First-principles data

Formula, Space group, Case, Theory, Remark, Result
ZrNbSi2, Pmmm, at 10 GPa, DFT-PBEsol, -, D(E) averaged from about 0.2 eV below to about 0.2 eV above E_F 0.536 states/eV per atom
B2 RuZr, Pm-3m, -, rev-vdW-DF2, -, D(E) averaged from about 0.2 eV below to about 0.2 eV above E_F 0.321 states/eV per atom; Fermi-surface average of v_F 6.805 10⁵ m/s
FeBN2, P-3m1, at 8 GPa, rev-vdW-DF2, -, D(E) averaged from about 0.2 eV below to about 0.2 eV above E_F 0.447 states/eV per atom
Ba2TiTaO6, P4/mmm, -2.25% biaxial strain in the (001) plane, vdW-DF-cx, -, "D(E) averaged from about 0.2 eV below to about 0.2 eV above E_F 0.204 states/eV per atom; strain-induced change in total energy 17.89 meV per atom; average in-plane normal stress (+ tensile, − compressive) -10.13 GPa"
HgZnSbI, P3m1, on the lattice of HgZnAsI, PBE+D3(BJ), -, D(E) averaged from about 0.2 eV below to about 0.2 eV above E_F 0.119 states/eV per atom
VSnS₄ (vanadium tin sulfide), No. 164, -, PBE+rVV10L, doubtful, D(E) averaged from about 0.2 eV below to about 0.2 eV above E_F 0.297 states/eV per atom; spin polarisation of the electronic states near the Fermi level 90.53 %
Si₂CGe, No. 160, "(0001) biaxial strain, ε_∥ = +1%, ε_⊥ = 0", GFN1-xTB (tight binding), -, D(E) averaged from about 0.2 eV below to about 0.2 eV above E_F 0.101 states/eV per atom
VPbO4, Cmmm, on the lattice of VSnO4, DFT-PBEsol, doubtful, D(E) averaged from about 0.2 eV below to about 0.2 eV above E_F 0.177 states/eV per atom; spin polarisation of the electronic states near the Fermi level 52.01 %